tetragonal (P42/nmc) ZrO2 with Mg on 3.12% of the cation sites, compensating vacancies on 1.56% of the O sites and uncompensated vacancies on 1.56% of the O sites, stress-free, one quasi-random Zr31MgO62 cell | HSE06 (remark: not checked against measurements) | mean high-frequency relative permittivity: 4.85
polar orthorhombic (Pca21) HfO2 with Ga on 9.38% of the cation sites and V on 9.38% of the cation sites, stress-free, one quasi-random Hf26Ga3V3O64 cell | r2SCAN (remark: not checked against measurements) | mean high-frequency relative permittivity: 4.95
La-doped ferroelectric HfO2 (Pca21, 12.5% cation substitution, 3.12% of O sites vacant for charge compensation) with dopants filling adjacent (001) cation planes one after another, σ = 0, Hf28La4O62 supercell | r²SCAN+rVV10 (remark: not checked against measurements; the polar phase is strongly distorted) | mean high-frequency relative permittivity: 4.68
Sc,V-codoped polar orthorhombic HfO2 (Pca2₁) with 6.25% Sc and 6.25% V on the cation sites, zero stress, one Hf28Sc2V2O64 special quasirandom structure (SQS) | HSE06 (remark: not checked against measurements) | mean high-frequency relative permittivity: 4.53